| formula | case | functional | remark | stable charge state q at E_F = E_V (Al0.25Ga0.75N) [e] | stable charge state at the CBM of Al0.25Ga0.75N [e] |
|---|---|---|---|---|---|
| V_N–H pair near the Si3N4/Al0.25Ga0.75N heterointerface on the polar faces | 1.2 Å into amorphous Si3N4 from interface 1 (metal-polar Al0.25Ga0.75N(0001)/Si3N4) | HSE06 hybrid DFT | one site in one model; shallow levels aren't counted; the passivant doesn't stay bonded at the defect; its depth differs with its charge | 4 | 0.00 |